Computed values

formula  symmetry  case  functional  computed largest spacing between adjacent energy levels near the Fermi level [eV]  computed energy separation between the highest filled and lowest empty states [eV]  measured
HfZrTi2O8  Pmm2  -  PBE0  4.288  4.288  -
rutile TiO$_2$  -  F atom occupying an O lattice site, 1 in every 16 substituted  r²SCAN+D3(BJ)-ATM  2.445  0.000  undoped TiO2 (rutile, P42/mnm): band gap = 3.0 eV (bulk)